1. a bilayer of α-In2Se3 (fourfold side down) in AbBcA AcCbA stacking, sites lettered from the bottom, anions in capitals: HSE06-D3(BJ) on r²SCAN+rVV10 geometries (remark: not checked against measurements; a layer's own planes slip at some shifts, so it may keep its form only by symmetry) ΔV (top vacuum − bottom vacuum) -2783.8 mV
2. amorphous InGaZnO_x (In/Ga/Zn molar ratio 2/1/1), O atom (bonded to 1 In, 1 Ga and 2 Zn; 3.00 Å from the defect) at an O vacancy (charge 0; the missing O was bonded to 1 Ga and 2 Zn; nearest metals Ga at 1.6 Å, Zn at 1.6 Å, Zn at 2.8 Å, Zn at 3.0 Å and Zn at 3.3 Å): r2SCAN (remark: such values missed their lab check; a learned potential made the glass) ¹⁷O quadrupole coupling C_Q (eQV_zz/h) 1.93 MHz, ηQ 0.63
3. amorphous Si3N4 with 4.3 NH2 and 4.3 NH per nm², trichloro(cyclopentadienyl)hafnium adsorbed on a full inhibitor layer of acetic acid (bound by AcOH + NH2* → C2H3O2* + NH3; 4.3 per nm²), 1.16 nm² cell: rev-vdW-DF2//r²SCAN+rVV10 (remark: not checked against measurements; one patch of a glass that a learned potential made; the slab has a lower form) molecular E_ads, negative for exothermic adsorption -0.72 eV
4. B-doped anatase TiO₂ with 2 B substituting for Ti and 1 oxygen vacancy per 16 formula units, energetically preferred among sampled configurations, mechanically free: HSE06 on r²SCAN+rVV10 geometries (remark: the same calculation in r2SCAN+rVV10 missed its lab check; these methods wrongly put other TiO2 phases below rutile) ΔE_tot w.r.t. the rutile-type phase -56.0 meV per formula unit
5. clean NiAl(110) surface, surface Al atom (bonded to 6 Ni and 4 Al, and to B of the adsorbate; 0.1 Å above the adsorbate-free surface's top heavy atom) beside intact adsorbed BH3, 1.08 nm⁻² coverage: r²SCAN+rVV10 length of the shortest aluminum–nickel bond 2.43 Å, maximum Al–Ni bond length 2.58 Å, shortest Al-Al bond distance 2.82 Å, maximum Al–Al bond length 3.00 Å, Al–B bond length to the adsorbate 2.21 Å
6. CaTiO₃ perovskite (1 Al replacing Ti, 1 H interstitial, 8-f.u. cell), lowest-energy configuration found, zero stress, space group P1, pseudocubic axes with a ≤ b ≤ c: PBEsol on r²SCAN+rVV10 geometries (remark: not checked against measurements) average hydrogen Born charge along a 0.86 e, mean Born charge of hydrogen in the b direction 0.35 e, Born effective charge along c averaged over all H ions 0.80 e
7. CO adsorbed on Si(100)-(2×1), with one H on each dimer atom, coverage 0.85 per nm², reacted: its C on 2 Si, inserted into a surface bond, and in the surface 1 Si-Si bond opened: RPBE-D3//r²SCAN+rVV10 (remark: not checked against measurements; other products may be lower) E_ads for reactive adsorption from the gas phase (negative if exothermic) -0.21 eV
8. F⁻-mediated splitting of In(OH)F(H₂O)-NHIn(OH)₂(H₂O) (InN model cluster) at its In–N bond under aqueous conditions, extra explicit waters: 3, etchant: 1 M, path: new group binds to the metal first: ωB97M-V/SMD//B3LYP-D4 (remark: this method missed its lab check; the metal has fewer neighbors than in many solids, so may react far more easily than its film; the metal may hold too few waters; ωB97M-V's barriers on metals are below measured ones; forms with a further bridge, which can be much lower, were left out) ΔE‡_elec(gas) contribution to ΔG‡ (25 °C) 18.1 kJ/mol, continuum solvation contribution to ΔG‡ at 25 °C 49.1 kJ/mol, ZPE contribution to ΔG‡ at 25 °C -2.5 kJ/mol, ΔH‡_thermal (25 °C, excl. ZPE) -1.6 kJ/mol, entropic barrier −TΔS‡ at 25 °C 2.1 kJ/mol